DFT results

amorphous InGaZnO4 (a-InGaZnO4), O atom (neighbours Ga at 1.90 Å (which has 3 O), Zn at 2.03 Å (4 O), In at 2.18 Å (6 O), In at 2.64 Å (6 O); 2.86 Å from the defect) at an O vacancy (charge +1; the missing O was bonded to 1 Ga and 2 Zn; nearest metals Ga at 1.7 Å, Zn at 2.1 Å, Zn at 2.4 Å, Ga at 3.2 Å and Ga at 3.4 Å)
functional: LAK on r2SCAN geometries
remark: not checked against measurements; a learned potential made the glass; it may ionize in a larger cell; this form is never the stable one in HSE06
isotropic ¹⁷O hyperfine coupling: -95.0 MHz
principal ¹⁷O hyperfine value (smallest in size): -86.0 MHz
principal ¹⁷O hyperfine value (middle in size): -86.0 MHz
principal ¹⁷O hyperfine value (largest in size): -112 MHz